Calculated properties

- hexagonal Ga₃Zn₆Sr₂ in P-62m, #189, (10-10) surface, 6.7 Å thick film: r2SCAN work function φ 3.40 eV
- Sn2TeS6 in P-31m, sheet, 1 layer: rev-vdW-DF2 EA 5.12 eV
- monoclinic ZnCd₂Mg₂S₅ in Cm, #8: HSE06 shortest interatomic contact 2.356 Å
- Zn₄Cu₂Y₃, film, in (001) orientation,, ≈8-Å-thick layer, indices in the ordered crystal's lattice basis: r2SCAN calculated VBM–CBM gap 0.00 eV